Computed values

1. O-site F dopant in amorphous InGaZnO (In/Ga/Zn = 4/1/1), parent site O, CN = 4: Ga (1.98 Å), In (2.11, 2.23, 2.43 Å): DD-PBE0 (remark: a learned potential made the glass; not checked against measurements; one site in one model; includes a lasting rearrangement of the glass) (+/-) defect level below the bottom of the conduction band -0.57 eV